Calculated properties

[r2SCAN0] potassium sodium tantalum oxide (K2NaTa3O9) in P-3m1, point defect V(Ta)^× (site 1 of 2), 45-atom cell: calculated largest eigenvalue gap in the neighborhood of the Fermi level = 2.501 eV, M_tot per cell = 1 μB, largest single-site spin moment (m_max) = 0.155 μB
[MACE-MPA-0+D3(BJ) (machine-learned potential)] PbGa2O4 in Fd-3m: G_Hill = 8.40 GPa, polycrystalline Young's modulus (Hill) = 24.61 GPa, C11 = 134.7 GPa, C12 = 107.9 GPa, C44 = 6.09 GPa, highest Γ-point phonon frequency of the simulation cell = 630.0 cm^-1
[PET-OMat-S (machine-learned potential)] enargite Cu3AsS4, point defect Pb(Cu) (site 1 of 2), 1 in 12: energy of substitution = 0.65 eV
[r2SCAN+SOC] Ir-Pt compound IrPt7 in Fm-3m, point defect V(Pt)^× (next to 2 Ir and 10 Pt), 32-atom cell, Ir-rich (remark: doubtful: it includes the strain energy of another functional's geometry): E_form = 0.90 eV
[DFT-HSE06] strontium hafnium niobium oxide (Sr3HfNb2O9) in P4/mmm, point defect V(O)^× (site 2 of 4), 30-atom cell, from the pure elements (remark: doubtful: it includes the strain energy of another functional's geometry): E_form = 6.41 eV
[DFT-HSE06] TaNiSi in P-62m, (10-10) surface, 5.3 Å film: DOS near EF (about ±0.2 eV) = 0.494 states/eV per atom
[HSE06+D3(BJ)] hafnium palladium telluride (HfPd2Te6) in P-3m1, point defect Sn(Pd), 1 in 8: DOS near EF (about ±0.4 eV) = 0.319 states/eV per atom
[DFT-PBEsol] rubidium arsenide (Rb3As2) in C2/c: formation energy per atom = -0.33 eV/atom
[DFT-r2SCAN] Ca-Rh-Ni compound Ca2Rh3Ni in R-3m, point defect H(i)^×, 24-atom cell: maximum change in position of a host atom = 0.103 Å
[HSE03] Ag5Te2Se in C2/c, (110) surface, 8.7 Å film: conduction band minimum below the vacuum level = 5.38 eV
[DFT-r2SCAN] Zr-Au-Bi compound Zr6AuBi2 in P31m, point defect Au(Zr)^× (11-fold site), 27-atom cell: average outward breathing displacement of the defect's nearest neighbours = -0.015 Å, maximum change in position of a host atom = 0.216 Å
[DFT-HSE06] palladium gallium fluoride (PdGaF6) in P-1, (010) facet, 11.2 Å film: calculated bandgap = 0.00 eV
[r2SCAN+D3(BJ)] ordered TaWS2.5Se1.5 in P3m1, point defect V(Se)^× (site 3 of 3), 36-atom cell: DOS near EF (about ±0.4 eV) = 0.283 states/eV per atom
[HSEsol] Mn-Pt-Cu compound MnPt2Cu6 in C2/m, (100) facet, 10.5 Å film (remark: not the ground state): calculated bandgap = 0.00 eV
[SevenNet-l3i5 (machine-learned potential)] Co-Pd-Al compound Co2PdAl3 in P4/mmm: C44 = 67.64 GPa, Poisson's ratio (Hill) = 0.359, polycrystalline longitudinal sound velocity = 6.301 km s⁻¹, aggregate shear-wave velocity VS = 2.951 km s⁻¹, ΘD (elastic) = 424.9 K
[DFT-PBEsol] Zn3Ga2Ge3N8 in P-4, point defect V(Ge)^× (site 2 of 2), 32-atom cell, from the pure elements (remark: doubtful): E_form = 7.78 eV
[DFT-PBEsol] cobalt nickel silicide (CoNiSi) in Pnma, point defect Mg(Si), 1 in 8 (remark: doubtful): M_tot per cell = 0.000 μB, largest single-site spin moment (m_max) = 0.000 μB
[DFT (LDA)] La2Ir3RhSi4 in C222: DOS near EF (about ±0.4 eV) = 0.439 states/eV per atom
[SCAN+rVV10] PdAu2In in I-4m2, neutral Au vacancy (site 2 of 2), 32-atom cell: DOS near EF (about ±0.4 eV) = 0.340 states/eV per atom
[DFT-HSE06] ordered In0.8Al0.2P0.2Sb0.8 in Cm, point defect Cu(i)^×, 30-atom cell: calculated largest eigenvalue gap in the neighborhood of the Fermi level = 0.510 eV, calculated energy of the lowest unoccupied state relative to the highest occupied state = 0.000 eV
[DFT-HSE06] Cs2HOCl in P2_1/m: formation energy per atom = -1.62 eV/atom
[DFT-HSE06] scandium bismuth oxide (ScBiO4) in P2/c, (001) facet, 5.3 Å film: average nearest-neighbour interatomic distance = 2.004 Å, vertical distance between the film's topmost and bottommost nuclei = 4.312 Å, shortest interatomic distance = 1.975 Å
[r2SCAN+rVV10+SOC] lithium iridium bismuth oxide (LiIrBi2O6) in R3, point defect Te(Bi) (site 1 of 2), 1 in 8: DOS near EF (about ±0.4 eV) = 0.357 states/eV per atom
[r2SCAN+D3(BJ)] ordered Mg0.5Zn0.5Sn2O3, free-standing 2D crystal (remark: doubtful): conduction band minimum below the vacuum level = 2.59 eV